[DFT-r2SCAN] tetragonal Pt4Au [I4/m], (101) face, 10.0 Å film: density of electronic states g(E) within roughly 0.2 eV on either side of the Fermi level = 1.373 states/eV per atom
[DFT-HSE06] SrCuZn2Ga [Imm2], (100) surface, 8.5 Å film: density of electronic states g(E) within roughly 0.2 eV on either side of the Fermi level = 0.452 states/eV per atom